Computed values

Task: estimate the DFT-r2SCAN result for the (3 2 1) cubic AcZn surface (Pm-3m).
Answer: WF 2.87 eV

Task: estimate the r2SCAN+rVV10 result for tetragonal BiCuOSe (P4/nmm).
Answer: volume 17.1 Å^3/atom

Q: What does the study of adsorption in HSE06 (starting from r2SCAN's structures) give for the (110) surface of Ti2PdCu2 (Immm)?
A: The hybrid-DFT (HSE06) adsorption energy for *Cl is -2.379 eV.

Task: estimate the DFT-PBEsol result for tetragonal Hf2MoTl (P4/mmm).
Answer: rigidity modulus 55 GPa and Young's modulus 144 GPa

Q: What does DFT-r2SCAN give for the (3 1 0) cubic GdPdBi surface (F-43m)?
A: The specific surface energy is 1.11 J m⁻².

Q: What does DFT-PBEsol give for cubic Sr3Au4Al4 (I-43m)?
A: The bulk modulus is 69 GPa.

Q: What does DFT-r2SCAN give for tetragonal TaNbSe (P4/nmm)?
A: The formation energy is -0.61 eV per atom.

Q: What does DFT-r2SCAN give for the (110) surface of Ti2VPd (Fm-3m)?
A: The WF is 4.30 eV.

Q: What does DFT-r2SCAN give for cubic BaSrMgWO6 (F-43m)?
A: The formation energy is -3.00 eV per atom.

Task: estimate the DD-r2SCANH with spin-orbit coupling result for hexagonal BaGeTeO6 (P-6c2).
Answer: smallest vertical gap relative to the band gap Eg, both from DD-r2SCANH 0.32 eV

Task: estimate the DFT-HSE06 result for rhombohedral PbHgO2 (R-3m).
Answer: theoretical band gap 2.02 eV

Task: estimate the DFT-r2SCAN result for Ti3C2Se2 (R-3m).
Answer: net magnetic moment μ 0.00 μ_B/atom

Task: estimate the DFT-r2SCAN result for tetragonal RbCu4Se3 (P4/mmm).
Answer: formation energy -0.45 eV per atom

Task: estimate the DFT-HSE06 result for Y11AuF36 (P1).
Answer: theoretical band gap 3.29 eV

Q: What does DFT-PBEsol give for the (2 1 0) facet of rhodarsenide (Rh2As)?
A: The specific surface energy is 1.56 J m⁻².

Task: estimate the DFT-r2SCAN result for rhombohedral Na6PdSi2 (R-3m).
Answer: formation energy -0.07 eV per atom

Q: What does DFT-r2SCAN give for ZrPd2Cu (I4/mmm)?
A: The mass density is 9.85 g/cm3, the formation energy with respect to competing phases is 24 meV/atom, the cohesive energy per atom is 5.06 eV per atom and the density of states at the Fermi level is 0.39 per eV per atom.

Task: estimate the DFT-r2SCAN result for tetragonal Ba2S3 (I4_1md).
Answer: theoretical lowest direct bandgap 1.87 eV

Q: What does RPBE give for the (111) surface of NiCdBi (F-43m) (no spin)?
A: The specific surface energy is 0.48 J m⁻².

Q: What does DFT-PBEsol give for tetragonal ZrInAl (I4_1/amd)?
A: The net magnetic moment μ is 0.00 μ_B/atom.

Task: estimate the r2SCAN+D4 result for monoclinic Sb3AsTe6 (P2_1/m).
Answer: net magnetic moment μ 0.00 μ_B/atom

Q: What does DFT-r2SCAN give for the (01-12) trigonal ordered Al2CSe0.5S0.5 surface (P3m1)?
A: The specific surface energy is 0.90 J m⁻².

Q: What does r2SCANh give for tetragonal Mg16HfSn7Ge8P32 (I-4)?
A: The net magnetic moment μ is 0.00 μ_B/atom.

Task: estimate the DFT-r2SCAN result for double perovskite Sr2LuIrO6.
Answer: max. atomic moment 0.85 μ_B, μ0M 0.17 T, absolute value of the spin polarization at EF 100 % and energy of the lowest non-ferromagnetic order relative to the ferromagnetic state 18 meV per magnetic atom